Calculated properties

Crystal	Symmetry	Case	Method	Result
Ni3P	I-4	-	r2SCAN, from the Fermi surface	average plasma frequency ωp 2.61 eV
orthorhombic LiTiON	Pmmn	-	r2SCAN	total magnetic moment per atom 0.00 Bohr magnetons per atom
zinc-blende silver(I) iodide	-	-	r2SCAN+rVV10	highest hole effective mass in any crystal direction 0.81 m_e; vertical energy spacing from the valence band edge to the next band below 0.00 eV; minimum interband spacing to the next-higher band over near-edge electron states 4.35 eV; smallest energy separation to the next band among states near the valence band maximum 0.00 eV
trigonal CaB6N6Cl2	P3	wavelength: 1064	at 1064 nm, r2SCAN carried to HSE06's gap by Miller's rule	max. d_eff (phase-matched, λ = 1064 nm) 5.87 pm/V; NLO FOM d²/n³ (phase-matched, 1064 nm) 5.57 pm²/V²; orientationally averaged second-order non-linear coefficient d for a 1064 nm pump 4.41 pm/V; largest second-harmonic d coefficient for all-parallel polarisations at a fundamental wavelength of 1064 nm 6.39 pm/V
tetragonal La2ScIn	P4/mmm	-	r2SCAN	total magnetic moment per atom 0.00 Bohr magnetons per atom
tetragonal Rb2CaBiI	P4/nmm	temperature: 300, bands: hse06, carriers: electrons, doping: 19	AMSET (r2SCAN's bands fitted to HSE06's, with spin-orbit coupling)	n-type carrier mobility at 300 K computed with AMSET 39 cm²/Vs; electron mobility μe at 300 K along the second-highest-mobility axis (AMSET) 43 cm²/Vs; POP share of the total electron scattering rate at 300 K (pure crystal) 100 %; 1/τ_POP (electrons, pure crystal, 300 K) 191.6 per ps; AMSET carrier mobility at an n-type doping level of 10¹⁹ cm⁻³ and T = 300 K 126 cm²/Vs; σ (AMSET, ne = 10¹⁹ cm⁻³, T = 300 K) 201 S/cm
AlVO4	Cmcm	-	r2SCAN	hole large-polaron effective mass 3.479 m_e; hole Fröhlich coupling constant α 2.67; binding energy of the large hole polaron 253.9 meV; mean longitudinal optical phonon energy ħω_LO 92 meV; high-frequency dielectric constant ε∞ used in the polaron model 3.85; static dielectric constant used in the polaron calculation 9.1
trigonal zinc phosphorus triselenide	P-31m	-	rev-vdW-DF2	computed band gap of the free-standing monolayer 1.29 eV